Computed values

| Compound | Space group | Case | Method | Remark | Defect formation energy of dissolved Re, chemical potentials fixed by bulk Re and bulk Co [eV] |
|---|---|---|---|---|---|
| CoSi2 (cobalt disilicide) | Fm-3m, #225 | substitutional rhenium impurity at the cobalt site | optB86b-vdW on r2SCAN geometries | not checked against measurements | 2.45 |